Formula & Symmetry & Case & Method & Remark & Result \\
\hline
diamond cubic silicon & Fd-3m, No. 227 & yttrium at a substitutional site & HSE06 & not converged with the cell's size; a charge may not be stable; not checked against measurements & transition level above valence band (+1/0) 0.37 eV; transition level below conduction band (+1/0) 0.77 eV; transition level above valence band (0/-1) 0.55 eV; transition level below conduction band (0/-1) 0.59 eV \\
rutile titania & P4_2/mnm, No. 136 & silicon-for-titanium substitution & DD-RSH-CAM & a charge may not be stable & transition level above valence band (+2/+1) 0.98 eV; transition level below conduction band (+2/+1) 3.09 eV; transition level above valence band (+1/0) 1.08 eV; transition level below conduction band (+1/0) 3.00 eV \\
γ-indium monoselenide & R3m, No. 160 & interstitial magnesium atom & r2SCAN+rVV10 with HSE06 band edges + a hydrogenic model with r2SCAN's band mass & a lower state may be missing; not converged with the cell's size & transition level above valence band (+1/0) 1.14 eV; transition level below conduction band (+1/0) 0.02 eV \\
α-Al2O3 & R-3c & S on O's site & r2SCAN with HSE06 band edges & the host's gap may be too narrow & transition level above valence band (+2/+1) 1.66 eV; transition level below conduction band (+2/+1) 6.45 eV; transition level above valence band (+1/0) 1.99 eV; transition level below conduction band (+1/0) 6.12 eV \\
N on O's site in amorphous In-Zn oxide (In:Zn = 5:1) & - & at an O site originally bonded to Zn at 1.97 Å, Zn at 2.01 Å, In at 2.16 Å, In at 2.18 Å & HSE06 & a learned potential made the glass; not checked against measurements, and a related check on crystals missed; one site in one model & transition level above valence band (+1/-1) 1.47 eV \\
3C-silicon carbide & - & oxygen-oxygen pair (O_C–O_C), lowest-energy configuration for each charge state & r2SCAN & the pair may not be bound; not checked against measurements & transition level above valence band (+4/+2) 0.32 eV; pressure coefficient of the transition level's height above the valence band (+4/+2) 5 meV/GPa; pressure coefficient of the transition level's depth below the conduction band (+4/+2) -8 meV/GPa \\
rhombohedral Sb2Te3 & R-3m & Ta on Sb's site & HSE06 & an unsure finite-size correction; spin-orbit coupling matters here, and is left out; a less sure level; less sure for a partly filled d or f shell; a charge may not be stable; this method missed its lab check & transition level above valence band (+2/+1) 0.24 eV; transition level below conduction band (+2/+1) 0.19 eV; transition level above valence band (+1/0) 0.38 eV; transition level below conduction band (+1/0) 0.05 eV \\
amorphous HfO2 with one added Co atom & - & ground-state site in each structural model, averaged over models & PBEsol on r2SCAN geometries & not checked against measurements; a learned potential made the glass; an electronic state is unsure & transition level above valence band (+1/0) 2.44 eV; transition level above valence band (0/-1) 2.58 eV \\
wurtzite cadmium selenide & - & interstitial zinc atom & r2SCAN+rVV10 with HSE06 band edges + a hydrogenic model with r2SCAN's band mass & a lower state may be missing; the guest may have taken a host atom's site; spin-orbit coupling matters here, and is left out & transition level above valence band (+2/+1) 1.52 eV; transition level below conduction band (+2/+1) 0.07 eV \\
rutile MgF2 & P42/mnm & Zn on Mg's site & DD-RSH-CAM & the host's gap may be too wide & transition level above valence band (+1/0) 2.46 eV; transition level below conduction band (+1/0) 11.75 eV; transition level above valence band (0/-2) 12.92 eV; transition level below conduction band (0/-2) 1.28 eV \\
GaAl7N8 & Cm & Co on Al's site, an ordered alloy, on the 2a site with 4 N neighbours at a mean 1.90 Å & r2SCAN with HSE06 band edges & less sure for a partly filled d or f shell; the host's gap may be too narrow; this method missed its lab check & transition level above valence band (+2/+1) 0.41 eV; transition level below conduction band (+2/+1) 4.82 eV; transition level above valence band (+1/0) 1.08 eV; transition level below conduction band (+1/0) 4.15 eV; transition level above valence band (0/-1) 2.39 eV; transition level below conduction band (0/-1) 2.84 eV \\
beta-gallium(III) oxide & C2/m, No. 12 & oxygen-titanium pair (O_i–Ti_Ga), lowest-energy configuration for each charge state & DD-r2SCAN & the pair may not be bound; not checked against measurements & transition level above valence band (+2/+1) 1.36 eV; pressure coefficient of the transition level's height above the valence band (+2/+1) -9 meV/GPa; pressure coefficient of the transition level's depth below the conduction band (+2/+1) 53 meV/GPa \\
1T-hafnium disulphide & P-3m1, No. 164 & interstitial magnesium atom & DD-RSH-CAM + a hydrogenic model with r2SCAN's band mass & a lower state may be missing; this method missed its lab check & transition level above valence band (+2/+1) 1.95 eV; transition level below conduction band (+2/+1) 0.10 eV; transition level above valence band (+1/0) 2.02 eV; transition level below conduction band (+1/0) 0.02 eV \\
zinc-blende GeSi & F-43m & Li on Ge's site & HSE06 & may be too deep; a charge may not be stable & transition level above valence band (-2/-3) 1.04 eV; transition level below conduction band (-2/-3) 0.05 eV \\
quartz (silicon dioxide) & P3_221, No. 154 & niobium-for-silicon substitution, overall spin moment 0 μB when the defect charge is +1, 1 μB when it is 0 & HSE06 & - & transition level above valence band (+1/0) 4.74 eV; transition level below conduction band (+1/0) 3.08 eV \\
baddeleyite-type hafnia & - & interstitial nitrogen atom & r2SCAN with HSE06 band edges & a lower state may be missing; the guest may have taken a host atom's site; the host's gap may be too narrow & transition level above valence band (-1/-3) 3.39 eV; transition level below conduction band (-1/-3) 2.30 eV \\
ordered Hf0.5Zr0.5O2 & Pc, No. 7 & zirconium vacancy defect, overall spin moment 0 μB when the defect charge is 0, 1 μB when it is -1 & HISS & the same atoms are lower as another defect; this method missed its lab check & transition level above valence band (0/-1) 2.06 eV; transition level below conduction band (0/-1) 4.43 eV \\
magnesium aluminum oxide spinel & Fd-3m, No. 227 & interstitial chromium atom & r2SCAN with HSE06 band edges & a lower state may be missing; less sure for a partly filled d or f shell; the host's gap may be too narrow & transition level above valence band (+2/+1) 5.12 eV; transition level below conduction band (+2/+1) 2.07 eV; transition level above valence band (+1/0) 6.46 eV; transition level below conduction band (+1/0) 0.72 eV \\
arsenic selenide & C2/m, No. 12 & antimony-for-selenium substitution, Wyckoff letter i, multiplicity 4, bonded to 3 As, mean bond length 2.58 Å & r2SCAN+rVV10 with HSE06 band edges & a charge may not be stable; this method missed its lab check & transition level above valence band (+3/+1) 0.25 eV; transition level below conduction band (+3/+1) 0.81 eV \\
ZnInGaO4 & R3m & Si on In's site & r2SCAN with HSE06 band edges + a hydrogenic model with r2SCAN's band mass & the host's gap may be too narrow; this method missed its lab check & transition level above valence band (+1/0) 3.00 eV; transition level below conduction band (+1/0) 0.03 eV \\
boron nitride & F-43m, No. 216 & oxygen-for-nitrogen substitution, lowest-energy configuration for each charge state & DD-r2SCAN & not checked against measurements & transition level above valence band (+1/-1) 5.93 eV; pressure coefficient of the transition level's height above the valence band (+1/-1) 13 meV/GPa; pressure coefficient of the transition level's depth below the conduction band (+1/-1) -10 meV/GPa \\
α-AlF3 & R-3c & Cu on Al's site & r2SCAN with HSE06 band edges & less sure for a partly filled d or f shell; an unsure finite-size correction; the host's gap may be too narrow; this method missed its lab check & transition level above valence band (-1/-2) 9.32 eV; transition level below conduction band (-1/-2) 1.20 eV \\
Cl adatom on a freestanding 1T-phase ZrSe2 monolayer & - & - & rev-vdW-DF2 & depends on the cell's size; one charge is never the lowest in HSE06 (negative U); such values missed their lab check & transition level above valence band (+1/0) -0.25 eV; transition level below conduction band (+1/0) 0.70 eV; transition level relative to the vacuum level (+1/0) -6.01 eV \\
ferroelectric orthorhombic zirconium dioxide & - & interstitial titanium atom & DD-RSH-CAM & a lower state may be missing; less sure for a partly filled d or f shell; this method missed its lab check & transition level above valence band (+4/+3) 3.36 eV; transition level below conduction band (+4/+3) 3.11 eV; transition level above valence band (+3/+2) 4.30 eV; transition level below conduction band (+3/+2) 2.17 eV \\
Se_Mo point defect in suspended monolayer 2H-MoSe2 & - & - & r2SCAN+rVV10 & such values missed their lab check & transition level above valence band (+1/0) 0.07 eV; transition level below conduction band (+1/0) 1.50 eV; transition level relative to the vacuum level (+1/0) -5.51 eV; transition level above valence band (0/-1) 1.09 eV; transition level below conduction band (0/-1) 0.48 eV; transition level relative to the vacuum level (0/-1) -4.49 eV \\
rhombohedral yttrium oxyfluoride & R-3m, No. 166 & carbon-for-fluorine substitution & r2SCAN with HSE06 band edges & the host's gap may be too narrow & transition level above valence band (-2/-3) 4.93 eV; transition level below conduction band (-2/-3) 1.71 eV \\
in-layer B interstitial defect in free-standing ML 2H-MoS2 & - & - & r2SCAN+rVV10 with spin–orbit coupling & the same atoms are lower as another defect; such values missed their lab check & transition level above valence band (+1/0) 0.91 eV; transition level below conduction band (+1/0) 0.82 eV; transition level relative to the vacuum level (+1/0) -5.21 eV; transition level above valence band (0/-1) 1.58 eV; transition level below conduction band (0/-1) 0.15 eV; transition level relative to the vacuum level (0/-1) -4.54 eV \\
alpha-gallium(III) nitride & - & vacancy-indium pair (Vac_N–In_Ga), overall spin moment 0 μB when the defect charge is +3, 1 μB when it is +2 & HISS & this method missed its lab check & transition level above valence band (+3/+2) 0.46 eV; transition level below conduction band (+3/+2) 3.60 eV \\
W-vacancy defect in a free-standing WS2 monolayer (2H, tensile strain εxx = εyy = 4%) & - & - & dielectric-dependent range-separated hybrid r2SCAN & such values missed their lab check & transition level above valence band (0/-1) 1.07 eV; transition level below conduction band (0/-1) 0.84 eV; transition level relative to the vacuum level (0/-1) -5.10 eV; transition level above valence band (-1/-2) 1.96 eV; transition level below conduction band (-1/-2) -0.05 eV; transition level relative to the vacuum level (-1/-2) -4.21 eV \\
Ge substitutional at the Sn site of freestanding single-layer 1T-SnSe2 & - & - & r2SCAN+rVV10 & such values missed their lab check & transition level above valence band (+2/0) -0.24 eV; transition level below conduction band (+2/0) 1.34 eV; transition level relative to the vacuum level (+2/0) -6.58 eV \\
bixbyite indium(III) oxide & Ia-3, No. 206 & nitrogen-for-oxygen substitution & G0W0@r2SCAN + r2SCAN relaxation energies & the host's gap may be too narrow; not converged with the cell's size; not checked against measurements & transition level above valence band (0/-1) 2.00 eV \\
ordered Sc0.125Al0.875N & Cm, No. 8 & barium-for-scandium substitution, atomically ordered alloy & r2SCAN with HSE06 band edges + a polaron self-interaction correction & the host's gap may be too narrow; this method missed its lab check & transition level above valence band (0/-1) 2.16 eV; transition level below conduction band (0/-1) 3.19 eV \\